When a Si monovacancy near the interface between SiO2 and Si(111) (depth 3.8 Å in Si (interface 2), site coordinated by 4 Si) is calculated with hybrid DFT (HSE06) (remark: one site in one model; one charge is only metastable; a nearby site is lower; a lower state of another sort isn't counted; this method missed its lab check), the ε(-1/-2) − E_VBM, Si is 1.19 eV, the depth of the (-1/-2) transition level below the Si conduction band edge is -0.07 eV, the (-1/-2) charge transition level above the VBM of amorphous SiO2 is 4.84 eV and the (-1/-2) charge transition level below the CBM of amorphous SiO2 is 2.63 eV.

We ran hybrid DFT (HSE06) on a Si monovacancy near the interface between Si2N2O and Si(001) (depth 2.1 Å in Si (interface 2), site coordinated by 4 Si) (remark: one site in one model; one charge is only metastable; this method missed its lab check) and found that its ε(+2/+1) − E_VBM, Si is -0.20 eV, its depth of the (+2/+1) transition level below the Si conduction band edge is 1.32 eV, its (+2/+1) charge transition level above the VBM of amorphous Si2N2O is 1.59 eV, its (+2/+1) charge transition level below the CBM of amorphous Si2N2O is 3.42 eV, its ε(0/-1) − E_VBM, Si is 1.14 eV and its depth of the (0/-1) transition level below the Si conduction band edge is -0.01 eV.

When near-interface N_Si in the HfO2/Si(001) system (1.8 Å into the silicon from its upper (001) interface with HfO2 (interface 1)) is calculated with HISS (remark: one site in one model; a metastable level in HSE06; includes a wider rearrangement of the stack; the same calculation in HSE06 missed its lab check), the ε(+1/0) − E_VBM, Si is 0.28 eV.